Computed values

Within binary-encounter-Bethe (BEB) theory on Hartree-Fock orbitals with an ωB97M-V threshold, gaseous Al(SH) (name: (sulfanyl)aluminium) (remark: not checked against measurements) is found to have an electron-impact total ionization cross section (TICS) at 70 eV of 7.81 Å², an electron-impact total ionization cross section (TICS) at 100 eV of 7.05 Å², an electron-impact total ionization cross section (TICS) at 200 eV of 5.03 Å², an electron-impact total ionization cross section (TICS) at 500 eV of 2.72 Å² and an electron-impact total ionization cross section (TICS) at 1000 eV of 1.59 Å².

Within r2SCAN, an O atom (bonded to 3 In and 1 Zn; 3.89 Å from the defect) at interstitial H (charge -1; as a hydroxyl; nearest metals In at 2.4 Å, In at 2.5 Å, In at 2.8 Å, In at 2.9 Å and In at 2.9 Å) in amorphous mixed oxide of indium, gallium and zinc in the atomic proportions 4:1:1 (remark: such values missed their lab check; a learned potential made the glass; it may ionize in a larger cell; metals trap two of the electrons, and in HSE06 such forms are almost never as stable as charge +1; includes a lasting rearrangement of the glass) is found to have an electric quadrupole coupling constant C_Q of the O-17 nucleus of -2.68 MHz and an electric field gradient asymmetry parameter of 0.68.

Within rev-vdW-DF2, atomic H adsorbed on Ru/Si-terminated CsCl-type RuSi(110) is found to have a minimum bond length from adsorbed-species hydrogen to surface ruthenium of 1.64 angstrom.

Within HSE06 on r2SCAN geometries, an O atom (neighbours Zn at 1.87 Å (which has 4 O), Zn at 1.90 Å (3 O), In at 2.04 Å (6 O); 3.32 Å from the defect) at an O vacancy (charge +1; the missing O was bonded to 2 In and 2 Zn; nearest metals Zn at 1.9 Å, In at 2.1 Å, In at 2.4 Å, Ga at 3.0 Å and Zn at 3.4 Å) in amorphous InGaZnO4 (remark: not checked against measurements; a learned potential made the glass; it may ionize in a larger cell; this form is never the stable one in HSE06) is found to have a contact hyperfine parameter for O-17 of -52.0 MHz, a smallest-magnitude ¹⁷O A-tensor principal component of -44.1 MHz, an intermediate-magnitude principal component of the oxygen-17 hyperfine interaction of -44.3 MHz and a ¹⁷O hyperfine principal value (largest in magnitude) of -67.6 MHz.

Within optB88-vdW//rev-vdW-DF2, SiI$_{2}$N(CH$_{3}$)$_{2}$ on Si-terminated TiSi(210) (b < c < a setting) (remark: the same calculation in rev-vdW-DF2 missed its lab check; some starts fell apart, so it may be short-lived) is found to have a formation energy against CH$_{4}$(g), NH$_{3}$(g), SiH$_{4}$(g), HI(g) and H$_{2}$(g) of -2.31 eV.

An N atom (bonded to 2 H and N; accepting an H bond from O, donating an H bond to O) of intact adsorbed N2H4 on amorphous HfO$_{2}$ surface with OH at an areal density of 6.7 nm⁻² (coverage 0.84 × 10¹⁴ cm⁻²) was studied in HSE06 ΔSCF on r2SCAN+rVV10 geometries (remark: not checked against measurements; one small patch, and a learned potential made the glass), where its N 1s binding energy minus that of N bonded to 2 H and N in gaseous N$_{2}$H$_{4}$ equals -0.47 eV.

Within RPBE, Co substituting for Si at the coincidence interface of B20 CoSi(001) with Ti-terminated TiN(111) (one antisite atom per 1.15 nm², matched at 6:15 surface cells, rotated by 0°, TiN strained by 1.5% and -2.4%) (remark: not checked against measurements; an idealized interface, with no sites tried inside the TiN; the interface was relaxed in a higher electronic state) is found to have a segregation energy at the most stable site, relative to a substitutional site in bulk CoSi (negative = favorable segregation) of -0.78 eV.

Within r2SCAN + T-matrix and Boltzmann transport, F on As's site in cubic BAs in F-43m (charge -1, 1 unpaired electron, F relaxed off the site, no free-carrier scattering, 1e20 defects/cm³, 300 K, relaxation-time approximation) (remark: this method missed its lab check on dopants that give free carriers; leaves out scattering by the defect's spin or reorientation) is found to have a ν at 50% cumulative κ$_{L}$ of 1.9 THz and a Λ$_{ph}$ at 50% cumulative κ$_{ph}$ of 500 nm.